First-principles data

Task: estimate the r²SCAN on HSE06 geometries result for fluorine at the nitrogen position paired with magnesium at the gallium position in GaN (gallium(III) nitride) (charge 0, spin 1/2, about C1 symmetry, nucleus: F with 1 Mg at 1.99 Å and 2 Ga at 2.02 to 2.03 Å, part of the defect, 2.69 Å from the atom with the most spin) (remark: this charge is never the stable one; in a test radical the isotropic part was over 25% off the all-electron value).
Answer: isotropic ¹⁹F hyperfine coupling constant 1131 MHz and axial component b of the fluorine-19 hyperfine interaction (A∥ = a_iso + 2b) 94.1 MHz